Simulation summary

Formula & System & Theory & Remark & Binding energy of H relative to a free H atom (positive if bound), charge state +1 before and after binding [eV] \\
\hline
an O vacancy with added H near the interface of monoclinic HfO2(001) on amorphous SiO2 & 1.5 Å into the monoclinic HfO2 from interface 1 & DFT-HSE06 & one site in one model; the defect moves or rebonds away from this site; not checked against measurements & 3.04 \\